First-principles data

Cs4H2BrF [Imma] | r2SCAN+rVV10 | conduction-band effective mass 0.86 m₀
TlLaSeS [R3m] | r2SCAN+rVV10 | first-neighbor distance r(La–S) 2.88 Å | first-neighbor distance r(La–Se) 3.03 Å | first-neighbor distance r(Tl–Se) 3.26 Å
Fe2AlGe [P4/mmm] | DFT (r2SCAN) | mean atomic volume 12.2 Å3/atom
KYGeCl6 [P-31c] | r2SCAN+rVV10 | magnitude of the Cl quadrupole coupling constant 10.7 MHz | Cl NQR frequency ν_NQR (highest line) 6.05 MHz
MgZrRh4Zn2 [P4/mmm] | DFT (r2SCAN) | interband part of Im ε(ω) at a photon energy of 3 eV 15 | interband part of Im ε(ω) at a photon energy of 5 eV 8.3
Bi2Ta3Se6 [P63/mcm] | r2SCAN+rVV10 | ⟨V_Bader⟩(Bi) 38.8 Å³ | ⟨V_Bader⟩(Ta) 14.1 Å³ | ⟨V_Bader⟩(Se) 26.0 Å³
Fe3Co2 [I4/mmm] | DFT (r2SCAN) | optical reflectivity R at 450 nm 50 % | optical reflectivity R at 550 nm 51 % | optical reflectivity R at 633 nm 53 % | optical reflectivity R at 650 nm 54 %
K2Ta4O11 [R-3c] | DFT (r2SCAN) | electron DOS effective mass 5.7 m₀ | effective density of states for electrons at T = 300 K 3.4e+20 cm^-3 | gap to the next-higher conduction band 0.05 eV | m_h* 2.8 m₀ | DOS effective mass m*_DOS (holes) 4.4 m₀ | effective density of states in the valence band at 300 K 2.3e+20 cm^-3
Mn13Si2 [P-1] | DFT (r2SCAN) | electron occupation of the 3d subshell per manganese atom 5.7 | E_F-referenced center of mass of the occupied Mn 3d partial DOS -3.02 eV | electron occupation of the 3p subshell per silicon atom 3.5 | E_F-referenced center of mass of the occupied Si 3p partial DOS -4.22 eV
InPu2F8 [Cm] | r2SCAN+U | net magnetic moment μ 0.82 Bohr magnetons per atom
Sc3Mg3PtSi2 [P-62m] | DFT (r2SCAN) | modulus of rigidity 58.4 GPa | elastic modulus 144 GPa | Poisson's coefficient ν 0.23 | density 4.48 g/cm³ | bulk modulus (K) 89.2 GPa | A^U 0.41
HfCoZn [Cmcm] | DFT (r2SCAN) | resistivity–mean free path product along the worst axis 21.7 ×10⁻¹⁶ Ω m²
Ce6Mg23Sn [Fm-3m] | DFT (r2SCAN) | Ce 5d partial density of states at the Fermi level per eV per Ce atom 1.47 | Ce 4f partial density of states at the Fermi level per eV per Ce atom 0.38 | Sn 5s partial density of states at the Fermi level per eV per Sn atom 0.011 | Sn 5p partial density of states at the Fermi level per eV per Sn atom 0.18
TiSnSb [Fddd] | DFT (r2SCAN) | interband part of Im ε(ω) at a photon energy of 3 eV 22 | interband part of Im ε(ω) at a photon energy of 5 eV 11
MnCr2GeTe6 [R3] | r2SCAN+rVV10 | principal component of the electric field gradient at the manganese site 0.42 ×10²¹ V/m² | asymmetry parameter of the electric field gradient at Mn 0.00 | magnitude of the Mn quadrupole coupling constant 3.36 MHz | Mn NQR frequency ν_NQR (highest line) 1.01 MHz | principal component of the electric field gradient at the germanium site 1.53 ×10²¹ V/m² | asymmetry parameter of the electric field gradient at Ge 0.00
Ag6NiF8 [R-3] | r2SCAN+U shifted to the HSE06 gap | refractive index extrapolated to infinite wavelength 1.86 | electronic dielectric constant 3.46 | refractive index at 589 nm 1.93 | optical anisotropy Δn in the long-wavelength limit 0.049 | birefringence at 589 nm 0.059 | E_onset (direct absorption, α = 1/μm) 2.63 eV